WMoSe2Te2 (P3m1) (+1.5% biaxial strain in the (0001) plane) was studied in r2SCAN+rVV10, where its volume per atom equals 23.6 A^3/atom.
Within PBEsol, LiSbS₂ (C2/c, No. 15) is found to have an enthalpy of formation of -0.73 eV per atom.
BN (P63/mmc) (+3.6% biaxial strain in the (0001) plane, other dimensions held) was studied in optB88-vdW, where its strain energy equals 71.05 meV per atom and its half-trace of the in-plane stress tensor (compression negative) equals 32.56 GPa.
hafnium dodecaboride (Fm3̄m, No. 225) was studied in PBEsol, where its enthalpy of formation equals -0.20 eV per atom.
the titanium yttrium aluminum oxide TiYAl₂O₆ (P4/mmm, No. 123) was studied in BLYP, where its near-Fermi-level density of states (DOS, window half-width ≈ 0.2 eV) equals 0.189 states/eV per atom, its spin polarization around the Fermi energy equals 99.92 % and its maximum site-projected spin moment equals 0.955 μB.
Within PET-OMat-S (machine-learned potential), the Li-Gd-Zn-In compound LiGd₂ZnIn₂ (P6̄m2, No. 187) is found to have a volume per atom of 23.9 A^3/atom.
Mo₃WS₄Se₄ (Pm, No. 6) (-1% (001) biaxial strain) was studied in PBE+D3(BJ), where its volume per atom equals 18.3 A^3/atom.
WMoO5 (Amm2) (-0.5% biaxial strain in the (100) plane) was studied in PBE, where its volume per atom equals 13.3 A^3/atom.
the hafnium vanadium oxide HfVO₄ (Pmn2₁, No. 31) was studied in MACE-MPA-0 (machine-learned potential), where its G_H equals 93.66 GPa, its modulus of elasticity (Hill average) equals 241.8 GPa, its ν (Hill average) equals 0.291, its longitudinal sound velocity v_l (polycrystalline) equals 6.727 km/s, its transverse wave speed c_T in a polycrystalline solid equals 3.654 km/s and its Debye temperature Θ_D from the average sound velocity equals 536.5 K.
Within r2SCAN, ordered Ga₀.₅Al₀.₅P (P3m1, No. 156) (-0.8% strain applied along the [0001] axis) (remark: without LO-TO splitting) is found to have a highest phonon wavenumber at q = 0 (without LO–TO splitting) of 444 cm-1.
Within PBEsol, the tin zirconium titanium oxide Sn₂ZrTiO₆ (P4/mmm, No. 123) (under 12 GPa) is found to have a change in cell volume of -5.804 %.
the titanium tantalum niobium carbide TiTa₂NbC₄ (R3m, No. 160) was studied in PET-MAD-S 1.6 (machine-learned potential), where its G_H equals 156.4 GPa, its modulus of elasticity (Hill average) equals 386.1 GPa, its second-order elastic constant C11 equals 439.8 GPa, its second-order elastic constant C12 equals 119.9 GPa, its second-order elastic constant C13 equals 167.0 GPa and its second-order elastic constant C33 equals 391.9 GPa.